Computed values

4H-silicon carbide (space group No. 186), pair made of a F substitutional on C and a Sc substitutional on Si, lowest-energy configuration for each charge state; DFT-r2SCAN (remark: not checked against measurements); minimum eigenvalue of the elastic dipole tensor P(q = +1), electron chemical potential at the VBM (positive for a defect that expands the host): 10.3 eV; intermediate principal double-force moment of the defect (elastic dipole, positive = expansive), charge +1, Fermi level at the top of the valence band: 15.3 eV; highest principal component of the elastic dipole tensor, P_max (charge state +1, Fermi level at the valence band maximum, positive for expansion of the host): 22.8 eV